Zr₂V₂SSe₇ (space group #156) / SOGGA / net spin moment 0.1 Bohr magnetons per atom
VAu3 (space group P63/mmc) / r2SCAN / net spin moment 0.0 Bohr magnetons per atom
FeRuPt₄Ni₄ (space group #99), ε_biax = +0.75% in the (110) plane / PBEsol / net spin moment 0.6 Bohr magnetons per atom
chromium mononitride (space group #139), ε_biax = -2% in the (110) plane / r2SCAN / net spin moment 0.0 Bohr magnetons per atom
CrGeF4 (space group C2/c), at 3 GPa / PBEsol / net spin moment 0.7 Bohr magnetons per atom
FeCl₂F₆ (space group #148), under 6 GPa pressure / rev-vdW-DF2 / net spin moment 0.2 Bohr magnetons per atom
TiWAl10 (space group P312), +1% biaxial strain in the (0001) plane / rVV10 (remark: doubtful) / net spin moment 0.0 Bohr magnetons per atom
1T-VSe2 (space group P-3m1), at 1.5 GPa / AM05+SOC / net spin moment 0.2 Bohr magnetons per atom
Ni₁₀HgAu (space group #12), [010], [100] shear strain component = +2.25% / r2SCAN / net spin moment 0.6 Bohr magnetons per atom
C₁₀H₂₄Cu₂N₄O₈ (space group #2), under 0.5 GPa pressure / r2SCAN+D4 (remark: not the ground state) / net spin moment 0.0 Bohr magnetons per atom
Hf₄VCN₄ (space group #107) / r2SCAN (remark: doubtful: the run may have ended in a false, metastable or unconverged electronic or spin state) / net spin moment 0.0 Bohr magnetons per atom
cubic CaVO₃ (space group #221) / SCAN / net spin moment 0.2 Bohr magnetons per atom
MgPt2Ni (space group P4/mmm), spins ferromagnetic / PBEsol+SOC / net spin moment 0.1 Bohr magnetons per atom
C15 PuNi2 (space group Fd-3m) / rMS-RPBEl / net spin moment 1.7 Bohr magnetons per atom
MnCr2SnSe6 (space group R3), on the lattice of MnCr2GeSe6 / HSE06 / net spin moment 1.1 Bohr magnetons per atom
high-temperature V3O5 (space group C2/c), at 2.5 GPa / PBEsol / net spin moment 0.6 Bohr magnetons per atom
MnGeO₂ (space group #36), ε_biax = +2% in the (010) plane / HSE06 / net spin moment 0.0 Bohr magnetons per atom
tetragonal perovskite potassium manganese trifluoride (space group #140) / LDA (remark: not the ground state) / net spin moment 1.0 Bohr magnetons per atom
Cu₃Co₄Ni₅ (space group #25) / LDA / net spin moment 0.8 Bohr magnetons per atom
TaCoGe (space group Pnma) / PBE / net spin moment 0.0 Bohr magnetons per atom
Fe2B (space group I4/mcm), +2.4% biaxial strain in the (001) plane / WC / net spin moment 1.1 Bohr magnetons per atom [observed: unstrained Fe2B (I4/mcm): saturation moment per atom 1.27 μB (0 K, absolute saturation)]
Ti₄CoCu₈Al₃ (space group #123) / HISS (remark: doubtful: the cells may be in different spin or electronic states, so their differences needn't come from the stated change) / net spin moment 0.4 Bohr magnetons per atom
WIr3Co2 (space group C2/m) / r2SCAN / net spin moment 0.6 Bohr magnetons per atom
Fe3PdNi12 (space group P4/mmm) / HSE06 / net spin moment 1.3 Bohr magnetons per atom